Computed values

## sapphire (Al₂O₃), pair made of fluorine incorporated on the oxygen sublattice and zinc incorporated on the aluminum sublattice, charge +1, spin 1/2, about C1 symmetry, nucleus: Zn with 4 O at 1.88 to 2.17 Å, part of the defect, 2.4 Å from the atom with the most spin
PBEsol on HSE06 geometries results
remark: the isotropic part lacks core polarization
⁶⁷Zn isotropic hyperfine interaction A_iso: -15.6 MHz
b(⁶⁷Zn) (hyperfine convention A∥ = a + 2b): -7.18 MHz

## wurtzite ZnO, pair made of silver incorporated on the zinc sublattice and lithium incorporated on the zinc sublattice, charge -1, spin 1/2, about Cs symmetry, nucleus: Zn with 4 O at 1.94 to 1.99 Å, 3.0 Å from the atom with the most spin, mean of 2 alike
HSE06 results
remark: the isotropic part lacks core polarization
⁶⁷Zn isotropic hyperfine interaction A_iso: -3.83 MHz
b(⁶⁷Zn) (hyperfine convention A∥ = a + 2b): -0.53 MHz